Computed values

Q: What does derived from HSE06, and from the study of self-trapping (r²SCAN, with the carrier's self-interaction removed), with any spin-orbit correction give for the barium zinc oxide BaZn2O3 [Immm, no. 71]?
A: The computed band gap, with any spin-orbit shift, less the depth of the self-trapped hole's level is 2.13 eV.

Q: What does derived from HSE06, and from the study of self-trapping (r²SCAN+rVV10, with the carrier's self-interaction removed), with any spin-orbit correction give for the barium calcium iodide BaCaI4 [P2/c, no. 13]?
A: The computed band gap, with any spin-orbit shift, less the depth of the self-trapped hole's level is 2.94 eV.

Task: estimate the derived from HSE06, and from the study of self-trapping (r²SCAN, with the carrier's self-interaction removed), with any spin-orbit correction result for Cd2Ta2O7 [Fd-3m].
Answer: computed band gap, with any spin-orbit shift, less the depth of the self-trapped hole's level 1.95 eV

Task: estimate the derived from HSE06, and from the study of self-trapping (r²SCAN, with the carrier's self-interaction removed), with any spin-orbit correction result for Sm2(SeO3)3 [P-1, no. 2] (remark: 4f levels left out).
Answer: computed band gap, with any spin-orbit shift, less the depth of the self-trapped hole's level 3.33 eV

Task: estimate the derived from HSE06, and from the study of self-trapping (r²SCAN, with the carrier's self-interaction removed), with any spin-orbit correction result for beta-Li3PO4.
Answer: computed band gap, with any spin-orbit shift, less the depth of the self-trapped hole's level 5.35 eV

Q: What does derived from HSE06, and from the study of self-trapping (r²SCAN, with the carrier's self-interaction removed), with any spin-orbit correction give for the bismuth tungsten oxide Bi2WO6 [Aea2, no. 41]?
A: The computed band gap, with any spin-orbit shift, less the depth of the self-trapped hole's level is 2.43 eV.

Q: What does derived from HSE06, and from the study of self-trapping (r²SCAN, with the carrier's self-interaction removed), with any spin-orbit correction give for the indium niobium oxide InNbO4 [C2/m, no. 12]?
A: The computed band gap, with any spin-orbit shift, less the depth of the self-trapped hole's level is 3.29 eV.

Task: estimate the derived from HSE06, and from the study of self-trapping (r²SCAN+rVV10, with the carrier's self-interaction removed), with any spin-orbit correction result for TiGeO4 [Cmmm].
Answer: computed band gap, with any spin-orbit shift, less the depth of the self-trapped hole's level 2.09 eV